First-principles data

We ran HISS on the neutral magnesium vacancy (next to 10 Mg and 2 Ni) in hexagonal Mg14NiSn (P-6m2) (32-atom simulation cell) and found that its average DOS within approximately ±0.4 eV of the Fermi level is 0.296 states/eV per atom.
We ran DFT-PBEsol on a substitutional platinum impurity at the nickel site (next to 7 Ni and 5 Ti) in orthorhombic Ti2Ni3 (Cmcm) (dopant: Pt, 16.7%) and found that its average DOS within approximately ±0.4 eV of the Fermi level is 0.812 states/eV per atom.
When a neutral Sc-on-Mg antisite (site 1 of 2) in Mg3ScPt12 (P4/mmm) (32-atom cell) is calculated with DFT-PBEsol, the average DOS within approximately ±0.4 eV of the Fermi level is 0.717 states/eV per atom.
When a neutral Mg-on-Rh antisite in Mg2RhAu (P4/mmm) (32-atom cell) is calculated with optB88-vdW, the average DOS within approximately ±0.4 eV of the Fermi level is 0.309 states/eV per atom.
We ran DFT-PBEsol on a substitutional nickel impurity at the ruthenium site in monoclinic La4RuZn2 (C2/m) (1 out of 4) and found that its average DOS within approximately ±0.4 eV of the Fermi level is 0.914 states/eV per atom.
When a substitutional hafnium impurity at the calcium site (site 1 of 3) in rhombohedral Ca5Y3S8 (R-3m) (1 out of 10) is calculated with SOGGA11, the average DOS within approximately ±0.4 eV of the Fermi level is 0.340 states/eV per atom.
When Fe substituting for Ir (13-fold site) in Ti2Ir6B (P4/mmm) (1 in 24) is calculated with HISS, the average DOS within approximately ±0.4 eV of the Fermi level is 0.229 states/eV per atom, the spin polarization near the Fermi level is 1.28 %, the M_tot per cell is 1.65 Bohr magnetons and the largest local magnetic moment (spin contribution) is 2.553 Bohr magnetons.
We ran DFT-r2SCAN on tetragonal Y2Ir3NiAl4 (P-4m2) and found that its average DOS within approximately ±0.4 eV of the Fermi level is 0.517 states/eV per atom.
We ran mBEEF on neutral mercury on the palladium site (next to 6 Hg and 3 La) in trigonal LaPdHg (P31m) (27-atom simulation cell) and found that its average DOS within approximately ±0.4 eV of the Fermi level is 0.668 states/eV per atom.
When triclinic Pd13Sn2 (P-1) is calculated with HSEsol, the average DOS within approximately ±0.4 eV of the Fermi level is 0.641 states/eV per atom.
We ran DFT-HSE06 on Pb substituting for In (12-fold site) in Ca3In4Ge2 (P31m) (1 in 12) and found that its average DOS within approximately ±0.4 eV of the Fermi level is 0.310 states/eV per atom.
We ran rev-vdW-DF2 on tetragonal Cu3SbTe4 (I-42m) and found that its average DOS within approximately ±0.4 eV of the Fermi level is 0.415 states/eV per atom.
We ran DFT-HSE06 on trigonal HfTa3Nb2N6 (P3m1) and found that its average DOS within approximately ±0.4 eV of the Fermi level is 0.146 states/eV per atom.
We ran OFR2 on the neutral gallium vacancy (site 2 of 4) in rhombohedral Ga4N3P (R3m) (32-atom simulation cell) and found that its average DOS within approximately ±0.4 eV of the Fermi level is 0.204 states/eV per atom.
We ran r2SCAN+SOC on a substitutional germanium impurity at the bismuth site (site 2 of 4) in tetragonal SrLa2Bi9 (P4/mmm) (1 out of 18) and found that its average DOS within approximately ±0.4 eV of the Fermi level is 0.605 states/eV per atom.
When a substitutional zinc impurity at the aluminum site in hexagonal NbAuAl (P-6m2) (1 out of 12) is calculated with DFT-PBEsol, the average DOS within approximately ±0.4 eV of the Fermi level is 0.627 states/eV per atom.
When a substitutional molybdenum impurity at the tungsten site in hexagonal TiW2NbSe8 (P-6m2) (1 out of 8) is calculated with GFN1-xTB (tight binding) (remark: doubtful: the cells may differ in a second way, such as a distortion that only some of them made, so their differences needn't come from the stated change), the average DOS within approximately ±0.4 eV of the Fermi level is 0.584 states/eV per atom.
When L11 PdAg (R-3m) is calculated with r2SCAN+D3(BJ)-ATM+SOC, the average DOS within approximately ±0.4 eV of the Fermi level is 0.442 states/eV per atom.
When triclinic MgCoZn11 (P-1) is calculated with DFT-HSE06, the average DOS within approximately ±0.4 eV of the Fermi level is 0.265 states/eV per atom.
When tetragonal Sc2RuZn2 (I4/mmm) is calculated with DFT-r2SCAN, the average DOS within approximately ±0.4 eV of the Fermi level is 0.345 states/eV per atom.
When Cu substituting for Ni (site 1 of 3) in TaNi7 (P-6m2) (1 in 21) is calculated with OFR2, the average DOS within approximately ±0.4 eV of the Fermi level is 1.303 states/eV per atom.
We ran DFT-PBEsol on Au2Ag (Pnma) and found that its average DOS within approximately ±0.4 eV of the Fermi level is 0.264 states/eV per atom.
We ran DFT-HSE06 on the neutral barium vacancy (site 2 of 3) in tetragonal Ba7Bi3O2 (I4/mmm) (24-atom simulation cell) and found that its average DOS within approximately ±0.4 eV of the Fermi level is 0.013 states/eV per atom.
When a substitutional silicon impurity at the germanium site (site 4 of 4) in monoclinic Y3Fe2Ge7 (P2/m) (1 out of 14) is calculated with DFT-HSE06, the average DOS within approximately ±0.4 eV of the Fermi level is 0.422 states/eV per atom.
We ran DFT-PBEsol on Zn substituting for Al in CrFe2AlB4 (Pmmm) (1 in 4) and found that its average DOS within approximately ±0.4 eV of the Fermi level is 0.484 states/eV per atom, its spin polarization near the Fermi level is -7.26 %, its M_tot per cell is 9.758 Bohr magnetons and its largest local magnetic moment (spin contribution) is 1.141 Bohr magnetons.
We ran DFT-PBEsol on the neutral nickel vacancy in hexagonal YNi2Ga (P6_3/mmc) (32-atom simulation cell) and found that its average DOS within approximately ±0.4 eV of the Fermi level is 0.612 states/eV per atom.
When monoclinic Hf3PTe3 (P2_1/m) is calculated with DFT-r2SCAN, the average DOS within approximately ±0.4 eV of the Fermi level is 0.349 states/eV per atom.
We ran DFT-HSE06 on Sb substituting for Te (site 3 of 5) in triclinic IrTe2 (P-1) (1 in 30) and found that its average DOS within approximately ±0.4 eV of the Fermi level is 0.331 states/eV per atom.
When Cu substituting for Zn in V2Ir3Zn (P4/mmm) (1 in 4) is calculated with HSEsol, the average DOS within approximately ±0.4 eV of the Fermi level is 0.617 states/eV per atom.
When La substituting for Sr (site 1 of 2) in Sr2CuO2ClBr (I4mm) (1 in 10) is calculated with DFT-r2SCAN, the average DOS within approximately ±0.4 eV of the Fermi level is 0.103 states/eV per atom.
When Rb2AcOsO6 (Fm-3m) is calculated with DFT-PBEsol, the average DOS within approximately ±0.4 eV of the Fermi level is 0.471 states/eV per atom.
We ran DFT (LDA) on a substitutional iodine impurity at the sulfur site in trigonal TiPt2SSe5 (P3m1) (1 out of 4) and found that its average DOS within approximately ±0.4 eV of the Fermi level is 0.404 states/eV per atom.